According to HSE, Au(i) in cristobalite-like germanium diselenide (No. 122) (remark: a lower state may be missing; a further charge may be stable; this method missed its lab check) has a highest stable defect charge state of 1 e and a q_min (lowest stable charge state) of 0.00 e.
At the HSE level, interstitial H near the interface of SiO2 on 4H-SiC(1-100) (1.8 Å into the amorphous SiO2 from interface 2, bonded to 1 O at charge +1, bonded to 1 O at charge -1) (remark: one site in one model; involves a charge that breaks a bond of the interface's own; the H stays a proton, with its electrons on the stack's own atoms; this method missed its lab check) shows a vertical transition level for charge 0 to -1 above the VBM of 4H-SiC of 2.53 eV, a Franck-Condon shift in the final state of the 0 → -1 charge transition of 1.02 eV, a vertical transition level for charge -1 to 0 above the VBM of 4H-SiC of 0.63 eV, a Franck-Condon shift in the final state of the -1 → 0 charge transition of 0.88 eV and a ΔQ = (Σ mi ΔR_i²)^½ between charge states 0 and -1 of 2.3 amu^½ Å.
According to LAK on r2SCAN geometries, an O atom (bonded to 3 In and 1 Ga at 2.11 to 2.22 Å) in amorphous In-Ga-Zn oxide (In:Ga:Zn = 2:3:1) (defect-free, quenched sample 3) (remark: such values missed their lab check; a learned potential made the glass; the sign means little, as η is near 1) has a ¹⁷O quadrupolar coupling constant C_Q of -2.18 MHz.
According to TASK on r2SCAN geometries, Tl-doped Si3Ge (P-4m2, 6.25% of Ge sites substituted, 7.5×10²⁰ cm⁻³) (ordered alloy, neutral dopants in a periodic supercell, undoped r2SCAN lattice parameters, without SOC) (remark: not checked against measurements) has a p/NA of 1.
According to r2SCAN+rVV10, a 3-atom Re cluster on monolayer WS2 (unreacted with the surface) (remark: this method missed its lab check; rests on an intact structure that is metastable against reacting with the surface; the program warned about an electronic state) has an energy of the non-flat (heaped or upright) geometry referenced to the flat-lying geometry of -1.10 eV.
According to ωB97X-D3(BJ), the product-side complex Co(acac)Cl···SiCl3OC(CH3)(CHC(CH3)(O)) formed in the gas-phase ligand exchange of Co(acac)2 with SiCl4 (quartet; acac: acetylacetonate) has a r_Si–O (bond formed during the reaction) of 1.71 angstrom and a Si–O Mayer BO (bond made in the reaction) of 1.76.
At the DD-PBE0 level, amorphous In2O3 containing an O_i defect (at a site where it rests at charge 0 as a peroxide ion, with O bonded to In at 2.20 Å, In at 2.49 Å, In at 2.58 Å, In at 2.65 Å, and O bonded to In at 2.21 Å, In at 2.27 Å, In at 2.31 Å, Fermi level at the conduction band minimum, against ½O2) (remark: a learned potential made the glass; not checked against measurements, and a related check on crystals missed; a single hole may be bound too weakly; one site in one model; a lower form of another sort isn't counted) shows a formation energy in charge state -1 of 0.72 eV.
At the HSE level, a Ga vacancy with added 3 H near the interface of SiO2 on the polar faces of GaN (d = 3.3 Å into GaN, interface 1: Ga-polar GaN(0001)/SiO2) (remark: one site in one model; the defect moves or rebonds away from this site; not checked against measurements) shows a binding energy (positive if bound) relative to 3 separate atoms of interstitial H 4.8 Å into the GaN (Fermi level at the VBM of GaN) of 3.10 eV.
According to LAK on r2SCAN geometries, a Zn atom (bonded to 4 O at 1.87 to 2.06 Å) in amorphous indium gallium zinc oxide with an atomic ratio of In:Ga:Zn = 1:2:1 (pristine, quenched model 7) (remark: such values missed their lab check; a learned potential made the glass) has a ⁶⁷Zn quadrupole coupling C_Q (eQV_zz/h) of -20.4 MHz.
According to GGA-PBEsol, the band of the symmetric Si-O stretch of O bonded to C and Si (mixed with the motion of the slab's own bonds; the lower in wavenumber of 2 such; one mode per cell) at the reacting site after the step N-H* + Si(nPr)(OMe)3 → N-Si(nPr)(OMe)2* + MeOH on β-Si3N4(0001) (NH2: 6.0 nm⁻², NH: 6.0 nm⁻²) (1.5 nm² surface cell) (remark: such values missed their lab check in r2SCAN+rVV10; the product may have lower forms; less sure, as it couples to atoms that were held) has a harm. freq. of 645 cm-1.
At the detailed balance with unit sticking on rev-vdW-DF2 level, the Ti(C6H6)2–TiSi2(131) adsorption system (Strukturbericht C54 substrate, Si/Ti termination, Miller indices in the a < b < c setting) (remark: this method missed its lab check on binding energies) shows a base-10 logarithm of the desorption rate constant in s⁻¹ at 200 °C of 2.4, a base-10 logarithm of the desorption rate constant in s⁻¹ at 300 °C of 4.8 and a base-10 logarithm of the desorption rate constant in s⁻¹ at 400 °C of 6.5.
According to r²SCAN, C on As's site next to Te on As's site in zinc-blende GaAs (F-43m) (charge 0) (remark: such values missed their lab check, which had only other elements; one k-point can split like atoms by about 0.3 eV) has an initial-state ΔBE(Ga 2p) vs. defect-free crystal (single atom at r = 1.4 Å from defect center) of 0.12 eV, a ΔEB(Ga 2p) relative to the perfect crystal (initial state, mean of 2 atoms 2.8 Å from the defect centre) of -0.05 eV, a ΔEB(Ga 2p) relative to the perfect crystal (initial state, mean of 2 atoms 3.4 Å from the defect centre) of 0.19 eV, an initial-state ΔBE(Ga 2p) vs. defect-free crystal (single atom at r = 3.9 Å from defect center) of -0.14 eV, an initial-state ΔBE(Ga 2p) vs. defect-free crystal (single atom at r = 4.5 Å from defect center) of 0.29 eV and a ΔEB(Ga 2p) relative to the perfect crystal (initial state, mean of 2 atoms 5.1 Å from the defect centre) of 0.12 eV.
At the r²SCAN level, Ga(B) in niobium diboride (NbB2) (No. 191) (remark: not checked against measurements; the ideal crystal is unstable in this method) shows a solution energy of Ga relative to bulk Ga and bulk B of 3.50 eV.
At the GGA-PBEsol level, Co_5 cluster on the clean m-WO3(001) surface (best structure from the search, no reaction with the substrate) (remark: the same calculation in r2SCAN+rVV10 missed its lab check) shows a formation energy per atom relative to the bulk metal of 1.42 eV, a binding energy per atom relative to free atoms (positive = bound) of 4.40 eV and an E_3 + E_2 − EN (adsorbed clusters, N the total number of atoms) of 0.74 eV.
According to HSE06 + one-dimensional multiphonon theory, a V(N)-Ge(Al) pair in wurtzite aluminum nitride (No. 186) (total magnetization (μB): 0 for q = +2, 1 for q = +1) (remark: from an extrapolated curve; other routes probably dominate; such values missed their lab check badly, and real capture can be far faster) has a direct multiphonon electron capture cross-section at 300 K, charge state +2 of 1.2e-19 cm², a direct multiphonon electron capture cross-section at 150 K, charge state +2 of 3.4e-20 cm², a direct multiphonon electron capture cross-section at 450 K, charge state +2 of 5.5e-19 cm², a nonradiative electron capture coefficient at 300 K, direct multiphonon emission, for a center initially in charge state +2 of 2.6e-12 cm³/s and an apparent activation energy for thermally activated electron capture, from σn(T) near 300 K, capture at charge +2 of 0.08 eV.
According to GGA-PBEsol, Mg-doped rock-salt CaO (4 Mg replacing Ca in 16 formula units) (one quasirandom supercell, unstressed, monoclinic Cm, pseudocubic a ≤ b ≤ c, single domain at T = 0 K under constant strain) (remark: not checked against measurements; seems to include a switch that may be irreversible) has a c-axis large-signal dielectric constant κ for a ±1 MV/cm field swing of 48.6, a dielectric polarization induced by a c-axis bias of 1 MV/cm of the stiffer polarity of 1.88 μC cm⁻², an electrostatic energy density stored under a c-axis field of 1 MV/cm in the stiffer sense of 0.89 J/cm³, a dielectric polarization induced by a c-axis bias of 1 MV/cm of the softer polarity of 6.54 μC cm⁻² and a stored energy density W at E = 1 MV/cm (E ∥ c, softer sense) of 0.98 J/cm³.